Computed values

Compound	Space group	Method	Density of states effective mass for electrons mde with the HSE06 hybrid functional [m0]
Ruddlesden-Popper distrontium titanate	-	HSE06 with spin-orbit coupling where it matters, at 300 K	1.82
orthorhombic BeSiN2	Pna21	HSE06 with spin-orbit coupling where it matters, at 300 K	0.75